Simulation summary

near-interfacial V_O defect with one H atom added, a-HfO2 on a-Al2O3 (1.9 Å deep in a-Al2O3, measured from interface 1) was studied in r2SCAN meta-GGA (remark: one site in one model; a lower structure may be missing; the passivant doesn't stay bonded at the defect; not checked against measurements), where its binding energy (positive if bound) relative to interstitial H 4.6 Å into the amorphous Al2O3 (Fermi level at the VBM of amorphous HfO2) equals 0.39 eV.